{"formula": "TiMo2 (010) surface", "sg": "P21/m, monoclinic", "case": "11.0 Å thick film", "xc": "DFT (LDA)", "vacuum work function [eV]": 4.72}
{"formula": "WP", "case": "(100) surface slab, film thickness ~11 Å", "xc": "revPBE", "vacuum work function [eV]": 4.80}
{"formula": "ThPd2Si2", "case": "(100) surface slab, film thickness ~10 Å", "xc": "DFT-PBEsol", "vacuum work function [eV]": 4.18}
{"formula": "In", "sg": "I4/mmm", "case": "(110) surface, 14.6 Å film", "xc": "DFT (LDA)", "vacuum work function [eV]": 3.99, "expt.": "In (I4/mmm): work function = 4.1 eV"}
{"formula": "CuAl", "sg": "P4/mmm", "case": "(110) surface, 10.3 Å film", "xc": "DFT-r2SCAN", "vacuum work function [eV]": 4.57}
{"formula": "MoGe", "sg": "P6/mmm", "case": "(10-10) surface, 15.6 Å film", "xc": "DFT-PBE", "vacuum work function [eV]": 4.24}
{"formula": "TaMoS4", "sg": "C2/m, monoclinic", "case": "two-dimensional (2D) nanosheet, thickness of 2 layers", "xc": "DFT (LDA)", "vacuum work function [eV]": 6.31}
{"formula": "alpha-Fe (111) surface", "case": "5.6 Å thick film", "xc": "DFT-PBEsol", "vacuum work function [eV]": 4.12, "expt.": "work function = 4.81 eV (bcc, single crystal, (111) face, photoemission)"}
{"formula": "ordered Ta0.5Nb0.5C (110) surface", "sg": "P4/mmm, tetragonal", "case": "4.5 Å thick film", "xc": "r2SCAN+D3(BJ)", "vacuum work function [eV]": 3.25}
{"formula": "L10 TiGa (110) surface", "sg": "P4/mmm, tetragonal", "case": "9.8 Å thick film", "xc": "DFT-PBEsol", "vacuum work function [eV]": 4.08}
{"formula": "ZrRu2 (10-10) surface", "sg": "P63/mmc, hexagonal", "case": "13.3 Å thick film", "xc": "DFT-PBEsol", "vacuum work function [eV]": 3.93}
{"formula": "RuNiSi2 (010) surface", "sg": "Pmn21, orthorhombic", "case": "5.5 Å thick film", "xc": "DFT-r2SCAN", "vacuum work function [eV]": 4.83}
{"formula": "WC-type NbN", "sg": "P-6m2", "case": "(11-20) surface, 8.8 Å film", "xc": "optB88-vdW", "vacuum work function [eV]": 4.42, "expt.": "NbN (phase not stated): work function = 3.92 eV"}
{"formula": "CuSe2", "sg": "Pa-3", "case": "(001) surface, 6.0 Å film", "xc": "DFT (LDA)", "vacuum work function [eV]": 5.43}
{"formula": "NbW2Mo2 (100) surface", "sg": "C2/m, monoclinic", "case": "19.6 Å thick film", "xc": "DFT-PBE", "vacuum work function [eV]": 4.34}
{"formula": "W2CSi (11-20) surface", "sg": "P-6m2, hexagonal", "case": "7.4 Å thick film", "xc": "DFT-PBE", "vacuum work function [eV]": 4.44}
{"formula": "RuNiAl2 (110) surface", "sg": "P4/mmm, tetragonal", "case": "10.5 Å thick film", "xc": "WC", "vacuum work function [eV]": 4.87}
{"formula": "ZrCuSi2 (100) surface", "sg": "P4/nmm, tetragonal", "case": "7.4 Å thick film", "xc": "DFT-PBEsol", "vacuum work function [eV]": 4.38}
{"formula": "HfNb3Ti2C6 (100) surface", "sg": "C2/m, monoclinic", "case": "6.6 Å thick film", "xc": "DFT (LDA)", "vacuum work function [eV]": 4.12}
{"formula": "vulcanite (CuTe)", "sg": "Pmmn", "case": "sheet, 3 layers", "xc": "PBE+D3(BJ)", "vacuum work function [eV]": 4.41}
{"formula": "Hf3Sb2S3 (10-10) surface", "sg": "P-62m, hexagonal", "case": "18.8 Å thick film", "xc": "LAK", "vacuum work function [eV]": 4.48}
{"formula": "Nb2Mo3 (100) surface", "sg": "C2/m, monoclinic", "case": "6.5 Å thick film", "xc": "DFT (LDA)", "vacuum work function [eV]": 4.33}
{"formula": "V2Mn (0001) surface", "sg": "P-3m1, trigonal", "case": "10.4 Å thick film", "xc": "DFT-PBE", "remark": "doubtful", "vacuum work function [eV]": 3.69}
{"formula": "TiNbC2 (11-20) surface", "sg": "R-3m, rhombohedral", "case": "4.6 Å thick film", "xc": "DFT (LDA)", "vacuum work function [eV]": 4.27}